At the r2SCAN level, orthorhombic CaVO₃(100) [No. 62] (2 O termination above Ca) shows a Δz of surface O (positive away from the slab center) of -0.09 Å. According to r2SCAN, LaPdP(101̄0) [No. 194] (a half layer of La termination above PdP) has a Δz of surface La (positive away from the slab center) of -0.38 Å. According to r2SCAN, the (001) surface of Ta2Co2AlSb [I-42d] (ending in half a plane of Co over Ta2AlSb) has a Δz of surface Co (positive away from the slab center) of 0.02 Å. According to r2SCAN, MgZn₂BeO₄(101) [No. 121] (a half layer of Be termination above O) has a Δz of surface Be (positive away from the slab center) of -0.51 Å. At the r2SCAN level, ZrRhSn(101̄0) [No. 190] (Zr termination above Zr and 2 Rh) shows a Δz of surface Zr (positive away from the slab center) of -0.32 Å. According to r2SCAN, In₆TeO₁₂(0001) [No. 148] (3 O termination above 3 O and 3 In) has a Δz of surface O (positive away from the slab center) of -0.12 Å. According to r2SCAN, ordered Mg₀.₅Zn₀.₅O(101̄7) [No. 166] (a half layer of Zn termination above O) has a Δz of surface Zn (positive away from the slab center) of -0.17 Å. According to r2SCAN, the (110) surface of LaCr4Al8 [I4/mmm] (ending in half a plane of LaCr2 over 2 Al) has a Δz of surface La (positive away from the slab center) of -0.07 Å and a Δz of surface Cr (positive away from the slab center) of -0.12 Å. At the r2SCAN level, copper tetraborate(010) [No. 63] (O termination above 2 B (out of B₂O₄), Cu, 4 O (out of B₂O₄) and 2 O) shows a Δz of surface O (positive away from the slab center) of -0.07 Å. According to r2SCAN+rVV10, the (001) surface of TlGaI4 [P21/c] (ending in I over I) has a Δz of surface I (positive away from the slab center) of -0.04 Å. At the r2SCAN level, Ca₂Pd₂Sb(001) [No. 15] (a half layer of Sb termination above Ca) shows a Δz of surface Sb (positive away from the slab center) of -0.03 Å. At the r2SCAN+rVV10 level, AgHg₂GaSe₄(110) [No. 121] (a half layer of Hg termination above Se) shows a Δz of surface Hg (positive away from the slab center) of -0.96 Å.